Computed values

LDA+U gives CoVO₄ (cobalt vanadium oxide) (C2/m, No. 12) a calculated widest DOS gap near the Fermi level E_F of 1.430 eV and a calculated ε(lowest unoccupied) − ε(highest occupied) of 1.430 eV.